First-principles data

compound	case	theory	remark	overall reaction energy per atom removed [eV]
α-AlF3(01-12) (CN = 5 site)	reaction Al* + 3 F* + 2 HCl(g) → Al vacancy + AlFCl2(g) + 2 HF(g) at a top Al atom (originally bonded to 5 F), 1.92 nm² cell	RPBE//r2SCAN+rVV10	r2SCAN+rVV10 missed its lab check on which materials etch	3.64
amorphous Al2O3 surface with an F coverage of 7.2 nm⁻²	reaction Al* + 3 F* + 3 HCl(g) → Al vacancy + AlCl3(g) + 3 HF(g) at a top Al atom (originally bonded to 2 O and 2 F), 1.11 nm² cell	HSE06-D3(BJ)//r2SCAN+rVV10	r2SCAN+rVV10 missed its lab check on which materials etch; one patch of a glass that a learned potential made; the surface is metastable, as it has a lower form	3.68
(100) surface of HfF4 with one extra HfF4 unit	reaction Hf* + 4 F* + 2 SiCl4(g) → HfF2Cl2(g) + 2 SiFCl3(g) at the added Hf atom (originally bonded to 6 F), 1.52 nm² cell	rev-vdW-DF2//r2SCAN+rVV10	r2SCAN+rVV10 missed its lab check on which materials etch	0.85